KSc2NbO6 (C2/m); HSE06; minimum optical phonon frequency ω_min at the Γ point (imaginary modes negative): -111.0 1/cm
Ba2Cd2Au4ZnCu (C222); LDA (remark: doubtful: it includes the strain energy of another functional's geometry); ΔEf: -0.4 eV per atom
AlTe (C2/m); rMS-RPBEl; density of states within about 0.4 eV of the Fermi energy: 0.411 states/eV per atom
Hf4PtZn (P4/mmm); SOGGA; ΔEf: -0.5 eV per atom
CaScGe2 (Amm2), in the unit cell of YScGe2; HSE06; density of states within about 0.2 eV of the Fermi energy: 0.459 states/eV per atom; ⟨vF⟩: 4.515 10⁵ m/s
AuBiF4 (I4_1/amd); PBEsol; average volume per atom: 15 Å3/atom
Ca2LaTaO6 (R-3), (0001) biaxial strain, ε = -1.6%; PBEsol; calculated minimum direct energy gap: 4.267 eV
CoNi2Cu (R-3m); HSE06; ΔEf: 0.0 eV per atom
AgNiP (P-6m2); GAM (remark: doubtful: it relaxed to a cell whose proportions differ from the given one's by over 8%); ΔEf: 0.2 eV per atom
ZnBiAsSe (R3m); r2SCAN (remark: doubtful); electron effective mass m*: 0.15 m0
ordered Mg0.5Hg0.5Te (Pmn2_1); LDA; minimum optical phonon frequency ω_min at the Γ point (imaginary modes negative): 20.47 1/cm
LuCo4Au (F-43m); PBEsol; average volume per atom: 13 Å3/atom
HfMoB4 (P6/mmm); PET-OMAD-S (machine-learned potential) (remark: without LO-TO splitting); maximum zone-center phonon frequency (no LO-TO splitting): 778 1/cm
Cd2Zn5S5Te2 (R3m); vdW-DF2; average volume per atom: 26 Å3/atom
theta-TaN (P-6m2), +1.5% biaxial strain in the (10-10) plane; HSE06; minimum optical phonon frequency ω_min at the Γ point (imaginary modes negative): 507.5 1/cm
Sc2Se2Te (Immm); r2SCAN+rVV10; electron effective mass m*: 0.59 m0